Mn3Fe3Si2B (P-62m)
functional: DFT-r2SCAN
calculated density: 6.57 g cm⁻³
E_hull (compound itself excluded from the hull): 19 meV atom⁻¹
cohesive energy (E_coh): 4.68 eV per atom
density of states at the Fermi level: 0.63 per eV per atom

Mn5PtAs2 (P4/nmm)
functional: r2SCAN+rVV10
calculated density: 8.28 g cm⁻³
E_hull (compound itself excluded from the hull): 20 meV atom⁻¹
cohesive energy (E_coh): 4.15 eV per atom
density of states at the Fermi level: 0.36 per eV per atom

YNiNbO5 (P1)
functional: r2SCAN+U
calculated density: 5.68 g cm⁻³
E_hull (compound itself excluded from the hull): 55 meV atom⁻¹

Ti3MoAl2 (P-3m1)
functional: DFT-r2SCAN
calculated density: 5.10 g cm⁻³
cohesive energy (E_coh): 4.90 eV per atom
density of states at the Fermi level: 0.344 per eV per atom

SrFeN2 (P21/c)
functional: DFT-r2SCAN
calculated density: 4.94 g cm⁻³
cohesive energy (E_coh): 4.57 eV per atom

Rb3CoO2 (Pnma)
functional: DFT-r2SCAN
calculated density: 3.96 g cm⁻³
E_hull (compound itself excluded from the hull): -29 meV atom⁻¹
cohesive energy (E_coh): 3.27 eV per atom

body-centered cubic Ag3PO4
functional: r2SCAN+rVV10
calculated density: 6.49 g cm⁻³
cohesive energy (E_coh): 4.30 eV per atom
measured: density = 6.37 g/cm³

Li(CF4)3(PF6) (P-1)
functional: r2SCAN+rVV10
calculated density: 2.45 g cm⁻³
E_hull (compound itself excluded from the hull): 34 meV atom⁻¹
cohesive energy (E_coh): 4.26 eV per atom

zircon-type NbBO4
functional: DFT-r2SCAN
calculated density: 5.23 g cm⁻³
E_hull (compound itself excluded from the hull): -53 meV atom⁻¹
cohesive energy (E_coh): 6.80 eV per atom
measured: density = 5.27 g/cm³ (zircon type, X-ray density)

Zn3InN3 (P-4m2)
functional: DFT-r2SCAN
calculated density: 6.54 g cm⁻³
E_hull (compound itself excluded from the hull): 7 meV atom⁻¹
cohesive energy (E_coh): 3.07 eV per atom
density of states at the Fermi level: 0.00 per eV per atom

HoCdMnScO6 (Pm)
functional: r2SCAN+U
calculated density: 7.00 g cm⁻³

antifluorite Rh2P
functional: DFT-r2SCAN
calculated density: 9.42 g cm⁻³
E_hull (compound itself excluded from the hull): -214 meV atom⁻¹
cohesive energy (E_coh): 5.60 eV per atom
density of states at the Fermi level: 0.30 per eV per atom
measured: density = 9.367 g/cm³ (x-ray)

YMo4N5 (Pmma)
functional: DFT-r2SCAN
calculated density: 7.44 g cm⁻³
E_hull (compound itself excluded from the hull): -3 meV atom⁻¹
cohesive energy (E_coh): 5.91 eV per atom
density of states at the Fermi level: 0.21 per eV per atom

NaCo2S4 (P2/m)
functional: DFT-r2SCAN
calculated density: 3.55 g cm⁻³
E_hull (compound itself excluded from the hull): 54 meV atom⁻¹
cohesive energy (E_coh): 3.81 eV per atom
density of states at the Fermi level: 0.71 per eV per atom

Sc2Zn3Ge3 (P63mc), no spin
functional: DFT-r2SCAN
calculated density: 5.74 g cm⁻³
cohesive energy (E_coh): 3.48 eV per atom
density of states at the Fermi level: 0.188 per eV per atom

MoFe (R-3m)
functional: DFT-r2SCAN
calculated density: 9.35 g cm⁻³
E_hull (compound itself excluded from the hull): 144 meV atom⁻¹
cohesive energy (E_coh): 5.00 eV per atom
density of states at the Fermi level: 0.93 per eV per atom
measured: MoFe (P42/mnm): density = 9 g/cm³

YCuAu2 (Pmmn)
functional: r2SCAN+rVV10
calculated density: 12.33 g cm⁻³
E_hull (compound itself excluded from the hull): 124 meV atom⁻¹
cohesive energy (E_coh): 4.58 eV per atom
density of states at the Fermi level: 0.36 per eV per atom

La4Co5Ir (C2/m)
functional: DFT-r2SCAN
calculated density: 8.62 g cm⁻³
E_hull (compound itself excluded from the hull): 70 meV atom⁻¹
cohesive energy (E_coh): 4.81 eV per atom
density of states at the Fermi level: 0.62 per eV per atom

Cu3SiO3 (P2221)
functional: DFT-r2SCAN
calculated density: 4.67 g cm⁻³
E_hull (compound itself excluded from the hull): 313 meV atom⁻¹
cohesive energy (E_coh): 4.76 eV per atom
density of states at the Fermi level: 0.37 per eV per atom

CaTiRhAgBi3 (P21/m)
functional: DFT-r2SCAN
calculated density: 8.68 g cm⁻³
E_hull (compound itself excluded from the hull): 66 meV atom⁻¹
cohesive energy (E_coh): 3.60 eV per atom
density of states at the Fermi level: 0.41 per eV per atom

LiMnAs (P4/nmm)
functional: r2SCAN+rVV10
calculated density: 4.43 g cm⁻³
cohesive energy (E_coh): 3.41 eV per atom
measured: density = 4.02 g/cm³ (LiMnP type, measured density)

Zr2WSe7 (P21/m)
functional: r2SCAN+rVV10
calculated density: 6.22 g cm⁻³
E_hull (compound itself excluded from the hull): 49 meV atom⁻¹
cohesive energy (E_coh): 5.03 eV per atom

Ca3Sb (P42/n)
functional: DFT-r2SCAN
calculated density: 2.94 g cm⁻³
E_hull (compound itself excluded from the hull): 47 meV atom⁻¹
cohesive energy (E_coh): 2.95 eV per atom
density of states at the Fermi level: 0.36 per eV per atom

Co2O3 (R-3c)
functional: DFT-r2SCAN
calculated density: 6.54 g cm⁻³
E_hull (compound itself excluded from the hull): -39 meV atom⁻¹
cohesive energy (E_coh): 4.92 eV per atom
measured: Co2O3 (phase not stated): density = 5.18 g/cm³ (288 to 298 K)